RPBE//r2SCAN+rVV10 predicts that the etch step H2O2(g) → H2O (near the surface, with no covalent bond to it) + O (on a further Si and a further H), with the surface's Si-H parted (the first reaction of H2O2 near the Si-H end group's bond of (*Si)3SiH) on Si(111), with one H on each top Si atom (1.15 nm² cell) (remark: not checked against measurements) has an adsorption energy before reaction (negative if bound) of 0.10 eV and a reaction energy relative to the separated reactants of -3.93 eV.